Simulation summary

Crystal; System; Theory; Remark; E_ads of the molecule (negative = bound) [eV]
Si(100)-(2×1) with two H per dimer, one on each dimer atom; butanethiol adsorbed, in-plane cell area 1.18 nm²; ωB97M-V//r2SCAN+rVV10; not checked against measurements; -0.47
bare (0001) face of ruthenium; methanesulfonic acid adsorbed, in-plane cell area 1.01 nm²; rev-vdW-DF2//r2SCAN+rVV10; "this method missed its lab check on desorption; a lower, reacted state exists"; -0.86
amorphous SiO2 surface with an OH density of 4.1 nm⁻²; "MoCl5 adsorbed on a full inhibitor layer of 1,2,4-triazole (bound by triazole + OH* → C2H2N3* + H2O; 3.4 per nm²), in-plane cell area 1.45 nm²"; HSE06-D3(BJ)//r2SCAN+rVV10; "not checked against measurements; one patch of a glass that a learned potential made; the slab has a lower form"; -1.52
amorphous HfO2 with 6.7 OH per nm²; "MoO2Cl2 adsorbed on a full inhibitor layer of aniline (bound by aniline + OH* → C6H6N* + H2O; 4.2 per nm²), less one molecule per cell,, 1.19 nm² cell"; rev-vdW-DF2//r2SCAN+rVV10; "not checked against measurements; includes a rearrangement of the surface; one patch of a glass that a learned potential made; the adsorbed precursor has a lower state, perhaps behind a barrier"; -0.87